Computed values

Crystal; Symmetry; Case; Functional; Result
Hf1 N2 Zr1; P4/mmm, #123; -; PBEsol; "volumetric mass density 10.66 g/cm³; average nearest-neighbor distance 2.263 Å; mean bond length at the Hf site for 6-fold coordination 2.263 Å; mean bond length at the Zr site for 6-fold coordination 2.263 Å"
C1 Hf2 N1; Pmmn, #59; (010) facet, 9.2 Å thick layer; PET-OMAD-S (machine-learned potential); surface energy γ 1.69 J m-2
Nb1 Si6 Ta2; -; thin (001)-oriented layer, ~13 Å thick ({0001} of the parent hexagonal lattice), outermost Ta replaced by W; PBE; density of electronic states g(E) within roughly 0.2 eV on either side of the Fermi level 0.472 states/eV per atom
Ge3 Si5; P-43m, #215; -; PET-OMAD-S (machine-learned potential); cell volume per atom 20.9 Å³ per atom